Simulation summary

Compound & Space group & System & Functional & Remark & Result \\
\hline
sapphire (Al$_{2}$O$_{3}$) & - & aluminum self-interstitial, charge -1, atom: Al with 3 O at 1.90 to 1.92 Å and 2 Al at 2.23 to 2.30 Å, part of the defect & r²SCAN ΔSCF & such values missed their lab check, which had only other elements & core-level Al 2p binding-energy shift (relative to the perfect crystal) -4.54 eV; initial-state part of the Al 2p shift (relative to the perfect crystal) -3.61 eV; final-state (screening) part of the Al 2p shift (relative to the perfect crystal) -0.93 eV \\
rhombohedral LaAlO3 & R-3c & N on O's site, charge +3, atom: Al with 4 O at 1.72 to 1.96 Å and 1 N at 1.83 Å, 1.8 Å from the defect & r²SCAN ΔSCF & such values missed their lab check, which had only other elements & core-level Al 2p binding-energy shift (relative to the perfect crystal) 0.20 eV; initial-state part of the Al 2p shift (relative to the perfect crystal) 0.22 eV; final-state (screening) part of the Al 2p shift (relative to the perfect crystal) -0.02 eV \\
a-Al$_{2}$O$_{3}$/a-SiO$_{2}$ stack & - & Al atom (bonded to 1 H at 1.66 Å and 5 O at 1.84 to 2.23 Å; bonded to the added H; 2.0 Å into the amorphous Al2O3 from the interface) at interstitial H (charge -1; 1.5 Å into the amorphous Al2O3 from the interface) in a stack & PBEsol ΔSCF on HSE06 geometries & atoms' shifts narrowly missed their lab check; one small model of the interface; the frozen core made Al's shifts 12% off in test molecules & core-level Al 2p binding-energy shift (relative to the mean line inside the amorphous Al2O3 without the defect) -0.58 eV; initial-state part of the Al 2p shift (relative to the mean line inside the amorphous Al2O3 without the defect) -0.42 eV; final-state (screening) part of the Al 2p shift (relative to the mean line inside the amorphous Al2O3 without the defect) -0.16 eV \\
wurtzite AlN & P6$_{3}$mc, No. 186 & defect pair of an oxygen dopant on a nitrogen site and an oxygen dopant on a nitrogen site, charge 0, atom: Al with 1 O at 1.80 Å, 2 N at 1.89 to 1.90 Å and 1 Al at 2.56 Å, 1.8 Å from the defect & PBEsol ΔSCF on r²SCAN geometries & such values missed their lab check, which had only other elements & core-level Al 2p binding-energy shift (relative to the perfect crystal) -0.29 eV \\
Al2O3 on GaN(0001) & - & Al atom (bonded to 4 O at 1.74 to 1.85 Å; 2.1 Å from the defect's centre; 4.1 Å into the amorphous Al2O3 from the interface at the Ga face (0001) of GaN) at an O vacancy (charge +2; 3.6 Å into the amorphous Al2O3 from the interface at the Ga face (0001) of GaN) in a stack & HSE06 ΔSCF & atoms' shifts narrowly missed their lab check; one small model of the interface; the glass has partly ordered; includes a wider rearrangement of the stack; the frozen core made Al's shifts 12% off in test molecules & core-level Al 2p binding-energy shift (relative to the same atom without the defect) 1.30 eV \\
Al$_{2}$O$_{3}$/Ga-terminated GaSb(001) & - & Al atom (bonded to 6 O at 1.89 to 2.09 Å; 2.3 Å into the amorphous Al2O3 from the interface) in a stack & HSE06 ΔSCF & atoms' shifts narrowly missed their lab check; one small model of the interface; the frozen core made Al's shifts 12% off in test molecules & core-level Al 2p binding-energy shift (relative to the mean line inside the amorphous Al2O3) -0.30 eV \\
Al$_{2}$O$_{3}$-covered Al$_{0.25}$Ga$_{0.75}$N(0001) & - & Al atom (bonded to 4 O at 1.73 to 1.80 Å; 4.6 Å into the amorphous Al2O3 from the interface at the Ga face (0001) of Al0.25Ga0.75N) in a stack & PBEsol ΔSCF on HSE06 geometries & atoms' shifts narrowly missed their lab check; one small model of the interface; the glass has partly ordered; the frozen core made Al's shifts 12% off in test molecules; includes this model's interface dipole & core-level Al 2p binding-energy shift (relative to the mean line inside the Al0.25Ga0.75N) 1.16 eV; initial-state part of the Al 2p shift (relative to the mean line inside the Al0.25Ga0.75N) 0.38 eV; final-state (screening) part of the Al 2p shift (relative to the mean line inside the Al0.25Ga0.75N) 0.78 eV \\
Al$_{2}$O$_{3}$/As-terminated In$_{0.5}$Ga$_{0.5}$As(001) & - & Al atom (bonded to 3 O at 1.78 to 1.91 Å and 1 As at 2.34 Å; 0.6 Å into the amorphous Al2O3 from the interface) in a stack & PBEsol ΔSCF on HSE06 geometries & atoms' shifts narrowly missed their lab check; one small model of the interface; the alloy is an ordered stand-in; the frozen core made Al's shifts 12% off in test molecules & core-level Al 2p binding-energy shift (relative to the mean line inside the amorphous Al2O3) -0.89 eV; initial-state part of the Al 2p shift (relative to the mean line inside the amorphous Al2O3) 0.03 eV; final-state (screening) part of the Al 2p shift (relative to the mean line inside the amorphous Al2O3) -0.92 eV \\
a-HfO$_{2}$/a-Al$_{2}$O$_{3}$ stack & - & Al atom (bonded to 4 O at 1.82 to 2.01 Å; 1.6 Å from the defect's centre; 1.9 Å into the amorphous Al2O3 from the interface) at an O vacancy (charge 0; 0.3 Å into the amorphous Al2O3 from the interface) in a stack & r²SCAN ΔSCF on HSE06 geometries & atoms' shifts narrowly missed their lab check; one small model of the interface; the frozen core made Al's shifts 12% off in test molecules & core-level Al 2p binding-energy shift (relative to the same atom without the defect) -0.75 eV \\
InGaZnO$_{4}$ & P2/m, No. 10 & defect pair of an aluminum dopant on a gallium site and hydrogen in an interstitial position, Ga and Zn ordered in rows, charge +1, atom: Al with 5 O at 1.80 to 2.02 Å, part of the defect & PBEsol ΔSCF on r²SCAN geometries & such values missed their lab check, which had only other elements & core-level Al 2p binding-energy shift (relative to Al on Ga's site at charge 0) 0.61 eV \\
a-Al$_{2}$O$_{3}$/a-In$_{3}$GaZn$_{2}$O$_{8}$ stack & - & Al atom (bonded to 4 O at 1.74 to 1.88 Å; 2.7 Å from the defect's centre; 5.0 Å into the amorphous Al2O3 from the interface) at an O vacancy with added N (charge +1; 5.2 Å into the amorphous Al2O3 from the interface) in a stack & PBEsol ΔSCF on HSE06 geometries & atoms' shifts narrowly missed their lab check; one small model of the interface; includes a wider rearrangement of the stack; the frozen core made Al's shifts 12% off in test molecules & core-level Al 2p binding-energy shift (relative to the mean line inside the amorphous Al2O3 without the defect) 0.29 eV; initial-state part of the Al 2p shift (relative to the mean line inside the amorphous Al2O3 without the defect) 0.22 eV; final-state (screening) part of the Al 2p shift (relative to the mean line inside the amorphous Al2O3 without the defect) 0.07 eV \\
m-ZrO$_{2}$ & - & defect pair of an aluminum dopant on a zirconium site and a vacant oxygen site, charge -1, on the O site with 4 Zr at 2.15 to 2.27 Å, atom: Al with 5 O at 1.85 to 2.01 Å, part of the defect & HSE06 ΔSCF on r²SCAN geometries & such values missed their lab check, which had only other elements & core-level Al 2p binding-energy shift (relative to Al on Zr's site at charge -1) -0.25 eV \\